Calculated properties

compound	symmetry	functional	Fermi-level density of states [per eV per atom]
Cu$_3$V(PO$_4$)$_4$	Pm	r2SCAN	0.069
Ta$_2$NbPd$_8$ intermetallic	C2/m	r2SCAN	0.58
W$_2$RuIr$_5$ intermetallic	Amm2	r2SCAN	0.46
Mg2PdPt5	Pbam	r2SCAN	1.03
magnesium nickel indium germanide (Mg$_3$NiIn$_3$Ge$_2$)	P$\bar{6}$2m	r2SCAN	0.18
La3Ag2Si4	C2/m	r2SCAN	0.51
FePd$_2$Zn intermetallic	P4/mmm	r2SCAN	0.45
Mg$_{15}$Ti intermetallic	P$\bar{6}$m2	r2SCAN	0.46
barium silver americium sulfide (BaAgAmS$_3$)	C2/m	r2SCAN+rVV10	0.36
La4GaCBi	Cmcm	r2SCAN	0.27
Ti$_6$RhSn$_2$ intermetallic	P$\bar{6}$2m	r2SCAN	0.84
CoRh$_6$Pt$_2$ intermetallic	C2/m	r2SCAN	1.20